Simulation summary

GLLB-SC run on HfZrS2Se2 (Pm) finished: harmonic mean of the directional hole effective masses = 0.375 m0
rev-vdW-DF2 run on zirconium(IV) selenide (ZrSe2) (P6_3mc) finished: harmonic mean of the directional hole effective masses = 0.257 m0
r2SCAN+D3(BJ) run on K4InBr2Cl3 (C2/m) finished: harmonic mean of the directional hole effective masses = 1.072 m0
mTASK run on SrPb2Se3 (Immm) finished: harmonic mean of the directional hole effective masses = 0.262 m0
DFT (PBEsol) run on spinel MgSc2Se4 (Fd-3m) finished: harmonic mean of the directional hole effective masses = 0.402 m0
DFT (PBEsol) run on Ba3CaTeSe3 (Amm2) finished: harmonic mean of the directional hole effective masses = 0.432 m0, ΔH_mix relative to Ba3CaSe4 (Cmmm) and Ba3CaTe4 (Cmmm) = 7.231 meV atom⁻¹
r2SCAN meta-GGA run on Zn2Ge2P3Sb (C2) finished: harmonic mean of the directional hole effective masses = 0.183 m0, Hill shear modulus = 47.48 GPa, E_VRH = 117.3 GPa, Poisson's ratio νH in the Hill approximation = 0.235, longitudinal wave speed cL in a polycrystal = 5.418 km s⁻¹, transverse acoustic velocity vT in polycrystalline form = 3.188 km s⁻¹
DFT (PBEsol) run on Zn5SSe2Te2 (I-4m2) finished: harmonic mean of the directional hole effective masses = 0.228 m0, Hill shear modulus = 27.21 GPa, E_VRH = 71.01 GPa, second-order elastic constant C11 = 105.5 GPa, second-order elastic constant C12 = 29.56 GPa